monoclinic SnCu2Ag [#11], neutral silver-site vacancy (V_Ag), 32-atom host supercell, chemical potentials taken from the elemental phases | DFT (r2SCAN) | formation energy 0.3 eV